Computed values

* Rb2U3Po6 [C2/m, No. 12]: r²SCAN+rVV10 nearest neighbours (U–Po) 3.20 Å, nearest neighbours (Rb–Po) 3.68 Å
* MgZn2Sb2 [P-3m1, No. 164]: DFT-r2SCAN volume 23.4 Å³/atom
* Y2NiMnO6 [C2/m, No. 12]: r²SCAN+U bulk modulus 181 GPa
* Ca3Cu2Zn2Si4 [Immm, No. 71]: DFT-r2SCAN unscreened plasma energy of free electrons 3.75 eV, least unscreened plasma energy over polarisations 2.70 eV, lowest plasmon 14.09 eV, sunlight absorbed by an opaque piece 51 %, daylight through a 10 nm film 31 %, width of hyperbolic range 0.00 eV
* HoErAg2Se4 [Cmm2, No. 35]: DFT-HSE06 (remark: 4f levels left out) theoretical least direct gap 1.84 eV
* CsAgCo2Cl8 [P1, No. 1]: r²SCAN+U+rVV10 electron mass (along a) 6.9 m_e
* Rb2YP2S7 [C2, No. 5]: r²SCAN+rVV10 electron density of states mass 1.9 m_e, effective density of conduction states at 300 K 6.6e+19 per cm³, distance to the next conduction band 0.15 eV, hole mass 1.4 m_e, hole density of states mass 2.1 m_e, effective density of valence states at 300 K 7.8e+19 per cm³
* Hf2ZrAgN [P4/mmm]: DFT-r2SCAN nearest neighbours (Hf–N) 2.20 Å, nearest neighbours (Zr–N) 2.23 Å, nearest neighbours (Zr–Ag) 3.11 Å
* Na2MnUN4 [P2/m]: DFT-r2SCAN electron effective mass 1.90 m_e
* Nb3V4W2 [P-3m1, No. 164]: DFT-r2SCAN states at the Fermi level per eV per atom of its element (Nb 4d) 0.87, states at the Fermi level per eV per atom of its element (V 3d) 1.32, states at the Fermi level per eV per atom of its element (W 5d) 0.67
* Tl3HoSc2Te6 [C2/m]: r²SCAN+rVV10 electron effective mass 0.83 m_e
* Y4Sb2AsSe [P2/m, No. 10]: r²SCAN+rVV10 permittivity at 633 nm (ε1) 8.8, permittivity at 633 nm (ε2) 8.1
* Sr2CuO2IBr [I4mm]: r²SCAN+U+rVV10 field gradient Vzz (Cu) -10.3 ×10²¹ V/m², field gradient's asymmetry (Cu) 0.00, quadrupole coupling size (Cu) 54.7 MHz, highest NQR line (Cu) 27.4 MHz, field gradient Vzz (O) 10.8 ×10²¹ V/m², field gradient's asymmetry (O) 0.29
* KPuBr5 [C2/c, No. 15]: r²SCAN+rVV10 electron density of states mass 9.9 m_e, effective density of conduction states at 300 K 7.8e+20 per cm³, distance to the next conduction band of its spin 0.00 eV, hole mass 7.7 m_e, hole density of states mass 8.8 m_e, effective density of valence states at 300 K 6.5e+20 per cm³
* Ba2NiGa7 [P-4m2, No. 115]: DFT-r2SCAN permittivity at 633 nm (ε1) -3.9, permittivity at 633 nm (ε2) 21
* CsInCl2 [C2/m, No. 12]: r²SCAN+rVV10 shifted to the HSE06 gap onset of direct absorption at 1 per μm 3.50 eV, theoretical onset above band gap 0.08 eV, onset of direct absorption at 10 per μm 3.95 eV, direct absorption at 589 nm 0.00 per μm, efficiency of an ideal solar cell 0.5 μm thick by direct absorption 1.2 %
* Sc5Pt6In [Immm, No. 71]: DFT-r2SCAN nearest neighbours (Sc–Pt) 2.77 Å, nearest neighbours (Pt–In) 2.92 Å
* YNiGa [Pnma, No. 62]: DFT-r2SCAN mean Bader basin volume (Y) 15.4 Å³, mean Bader basin volume (Ni) 18.7 Å³, mean Bader basin volume (Ga) 19.4 Å³
* C15H17N3O2S [P-1, No. 2]: DFT-HSE06 theoretical band gap 2.01 eV
* Pd4Sb [P-1, No. 2]: DFT-r2SCAN plasma frequency 4.67 eV, rms Fermi velocity 5.47 ×10⁵ m/s, resistivity times mean free path 12.9 ×10⁻¹⁶ Ω m², lowest plasma frequency 4.05 eV, highest plasma frequency 5.09 eV, resistivity times mean free path along best axis 11.4 ×10⁻¹⁶ Ω m²
* AgCuF5 [C2/m]: r²SCAN+U+rVV10 magnetisation 0.12 T
* CaNi2As2 [I4/mmm, No. 139]: DFT-r2SCAN absorption of a small sphere in water (400 to 700 nm) 23 μm²/μm³, absorption of a small sphere in water (700 to 1350 nm) 8.3 μm²/μm³
* CaCrAs2O7 [P21/c, No. 14]: r²SCAN+U mean Bader basin volume (Ca) 12.2 Å³, mean Bader basin volume (Cr) 12.6 Å³, mean Bader basin volume (As) 7.8 Å³, mean Bader basin volume (O) 15.4 Å³
* BaMg2AgZn [I4mm, No. 107]: DFT-r2SCAN mean Bader charge (Ba) 1.19 e, mean Bader charge (Mg) 1.17 e, mean Bader charge (Ag) -1.84 e, mean Bader charge (Zn) -1.69 e